First-principles data

r2SCAN predicts that Al1 Ni2 W1 [#2] has a formation energy of -0.30 eV/atom.

r2SCAN gives Ca1 Ir2 O5 [#6] (remark: the magnetic order is undecided) a maximum local magnetic moment of 0.59 Bohr magnetons, a saturation magnetization of 0.02 T, an abs((N_↑ − N_↓)/(N_↑ + N_↓)) at E$_{F}$ of 14 % and an energy by which FM order is favored over the best competing order of -1 meV per magnetic atom.

r2SCAN+rVV10 gives Pt2 S6 Si1 Ti1 [#36] a crystal density of 5.84 g/cm^3, a formation energy ΔE$_{cp}$ relative to the most competing phases of 49 meV atom⁻¹ and a cohesive energy of 4.88 eV/atom.

r2SCAN predicts that TiV2C2 [Immm] has an average volume per atom of 11.1 Å³/atom.

r2SCAN+rVV10 predicts that the As1 Mn1 Tb1 Te1 (001) surface [#59] (remark: 4f levels left out) has an IP of 5.54 eV.

r2SCAN predicts that V1 Zn2 [#139] has a formation energy of -0.12 eV/atom.

r2SCAN gives Cr2 In1 Ni1 [#216] a formation energy of 0.10 eV/atom.

r2SCAN+U predicts that Ba3Mn2Ta2O12 [Pn-3m] has a bulk modulus B of 181 GPa.

r2SCAN predicts that La1 O3 [#63] has a crystal density of 5.76 g/cm^3, a formation energy ΔE$_{cp}$ relative to the most competing phases of 59 meV atom⁻¹ and a cohesive energy of 5.42 eV/atom.

r2SCAN predicts that the N1 V3 Zn1 (0001) surface [#166] has a γ$_{surf}$ of 2.24 J m⁻².

r2SCAN+U gives Fe8Ti3O16 [P-1] a bulk modulus B of 123 GPa.

r2SCAN+rVV10 gives MnAuNbS4 [P2/m] an average volume per atom of 22.6 Å³/atom.

PBEsol+DMFT at 600 K gives La5 Mn3 N8 [#47] (double counting: following, kelvin: 600) a relative DMFT spectral weight of the magnetic ions at the poorer gap edge (taken as 0 for no gap or a gap set by a wide band) of 0.00 %.

HSE06 gives As9 F1 [#146] a calculated minimum direct energy gap of 2.01 eV.

r2SCAN gives Mn4RhSiB2 [I4/mcm] a magnetization M of 0.00 μB per atom.

r2SCAN+U predicts that Cr2 Gd4 Mg1 Mn1 O12 [#2] (remark: the magnetic order is undecided) has a magnetization M of 1.25 μB per atom.